[DFT (PBEsol)] Mg4Au3Cu (space group R-3m): lowest optical phonon at the zone centre (negative if imaginary) = 49.72 cm⁻¹
[PET-OMAD-S (machine-learned potential)] WRh2Cu (space group I4/mmm): lowest optical phonon at the zone centre (negative if imaginary) = 134.3 cm⁻¹
[SevenNet-l3i5 (machine-learned potential)] V5WRu4 (space group P4/mmm): lowest optical phonon at the zone centre (negative if imaginary) = -61.18 cm⁻¹
[MACE-MPA-0+D3(BJ) (machine-learned potential)] Bi5SbS2Te7 (space group Cm): lowest optical phonon at the zone centre (negative if imaginary) = 36.50 cm⁻¹
[DFT (PBEsol)] Ti3In2Se6 (space group C2/m): lowest optical phonon at the zone centre (negative if imaginary) = 46.88 cm⁻¹
[DFT (PBEsol)] BaVF6 (space group R-3): lowest optical phonon at the zone centre (negative if imaginary) = 27.58 cm⁻¹
[DFT (PBEsol)] BiIn3S6 (space group P21/m): lowest optical phonon at the zone centre (negative if imaginary) = 20.40 cm⁻¹
[DFT (PBEsol)] Hf3N (space group R-3c): lowest optical phonon at the zone centre (negative if imaginary) = 87.85 cm⁻¹
[DFT (PBEsol)] Pd5Cu4 (space group I4/mmm): lowest optical phonon at the zone centre (negative if imaginary) = 110.6 cm⁻¹
[DFT (PBEsol)] SrMg2Rh (space group R3m): lowest optical phonon at the zone centre (negative if imaginary) = 83.17 cm⁻¹
[SevenNet-l3i5 (machine-learned potential)] Pb2CdS3 (space group Immm): lowest optical phonon at the zone centre (negative if imaginary) = -46.75 cm⁻¹
[PET-OMat-S (machine-learned potential)] CsSnSb (space group P63mc): lowest optical phonon at the zone centre (negative if imaginary) = 29.50 cm⁻¹